Simulation summary

According to rev-vdW-DF2, CH3OH* → CH3O* + H* on Ru(0001) already carrying 2.0 × 10¹⁴ CH2CHCHCH2/cm² (cell cross-section 1.02 nm^2) (remark: this method missed its lab check on clean surfaces' barriers; it binds differently on the clean surface) has a ΔE_a,app (covered − clean), with gas-phase reference states of -0.02 eV.